DFT results

formula & system & theory & remark & result \\
\hline
ligand-exchange pathway from SiH(CH$_3$)$_3$ + Zn(C$_2$H$_5$)$_2$ to SiH(CH$_2$CH$_3$)(CH$_3$)$_2$ + Zn(C$_2$H$_5$)(CH$_3$) in the gas phase & - & PW6B95-D3(BJ)//ωB97X-D3(BJ) & not checked against measurements & enthalpy of activation at 298 K (singlet pathway, from separated reactants) 179.4 kJ mol⁻¹ \\
gas-phase protolysis Ir(MeCp)(cod) + HI → Ir(cod)I + MeCpH & MeCpH: 1-methylcyclopentadiene, cod: 1,5-cyclooctadiene & PBE0-D3(BJ)//ωB97X-D3(BJ) & the same calculation in ωB97M-V missed its lab check on activation energies; the saddle lies below the separated products & enthalpy of activation at 298 K (singlet pathway, from separated reactants) 48.9 kJ mol⁻¹ \\
gas-phase reaction BHF2 → BF + HF & - & ωB97M(2)//PBE0-D3(BJ) & the same calculation in ωB97M-V missed its lab check on main-group barriers & ΔH‡(298 K), single step 424.1 kJ mol⁻¹ \\
protonolysis reaction Al(CH$_3$)$_3$(g) + H$_2$O$_2$(g) → Al(CH$_3$)$_2$(OOH)(g) + CH$_4$(g) & - & r2SCAN-D4//ωB97X-D3(BJ) & the same calculation in ωB97M-V missed its lab check on activation energies & enthalpy of activation at 298 K (singlet pathway, from separated reactants) -30.1 kJ mol⁻¹ \\
gas-phase reaction Sn(hmds)2 + HF → SnF(hmds) + SiMe3(NHSiMe3) & hmds: bis(trimethylsilyl)amido & ωB97M-V//PBE0-D3(BJ) & not checked against measurements; the reactants first form a complex; the barrier from the reactants' complex may be much higher & enthalpy of activation, ΔH‡, at T = 298 K for a single step, with separated reactants as the zero of enthalpy -33.7 kJ mol⁻¹; apparent Gibbs free energy barrier of the single step at 298 K and 1 bar, relative to infinitely separated reactants 10 kJ mol⁻¹; apparent Gibbs free energy barrier of the single step at 500 K and 1 bar, relative to infinitely separated reactants 41 kJ mol⁻¹; apparent Gibbs free energy barrier of the single step at 700 K and 1 bar, relative to infinitely separated reactants 72 kJ mol⁻¹ \\
gas-phase reaction CoI2 + H2 → CoHI + HI & - & CCSD(T)//PBE0-D3(BJ) & not checked against measurements; the saddle lies below the separated products; spin-orbit coupling is treated only roughly; the program warned about an electronic state; oxidative addition wasn't searched & enthalpy of activation, ΔH‡, at T = 298 K for a single step, with separated reactants as the zero of enthalpy 137.6 kJ mol⁻¹ \\
the gas-phase abstraction SiH(CH3)3 + H → SiH(CH2)(CH3)2 + H2 & - & PW6B95-D3(BJ)//ωB97X-D3(BJ) & the same calculation in ωB97M-V missed its lab check on activation energies & activation enthalpy at 298 K relative to the separated reactants on the doublet surface 28.4 kJ mol⁻¹ \\
gas-phase reaction In(NEtMe)3 → InH(NEtMe)2 + MeN=CHMe & - & PBE0-D3(BJ) & not checked against measurements & one-step activation enthalpy at 298 K 134.5 kJ mol⁻¹; S$_{TS}$ − S$_{reactants}$ at 298 K and 1 bar, single step -8 J/(mol K) \\
ligand-exchange pathway from AlH(CH$_3$)$_2$ + Si$_2$H$_6$ to AlH$_2$(CH$_3$) + CH$_3$SiH$_2$SiH$_3$ in the gas phase & - & PW6B95-D3(BJ)//ωB97X-D3(BJ) & not checked against measurements & enthalpy of activation at 298 K (singlet pathway, from separated reactants) 76.1 kJ mol⁻¹ \\
gas-phase reaction AlMe3 + H2O → AlMe2(OH) + CH4 & - & ωB97M(2)//PBE0-D3(BJ) & not checked against measurements; the reactants first form a complex; the barrier from the reactants' complex may be much higher & enthalpy of activation, ΔH‡, at T = 298 K for a single step, with separated reactants as the zero of enthalpy -8.0 kJ mol⁻¹ \\
gas-phase reaction ZnHF → Zn + HF & - & PBE0-D3(BJ) & not checked against measurements & one-step activation enthalpy at 298 K 269.4 kJ mol⁻¹; S$_{TS}$ − S$_{reactants}$ at 298 K and 1 bar, single step 19 J/(mol K) \\
gas-phase reaction HN(CH3)2 + cyclo[OSiH2OSiH2OSiH2] → CH3N(CH3)SiH2OSiH2OSiH2OH & second reactant: a molecular model of a siloxane ring of three Si; surface modeled: silica & PBE0-D3(BJ)//ωB97X-D3(BJ) & not checked against measurements & enthalpy of activation at 298 K (singlet pathway, from separated reactants) 73.5 kJ mol⁻¹ \\